[DFT (PBE)] ScAlGa2O6 (Cm) (remark: doubtful: it includes the strain energy of another functional's geometry): excess enthalpy over a mechanical mixture of Cm ScGa3O6 and Cm ScAl3O6 = 2.213 meV per atom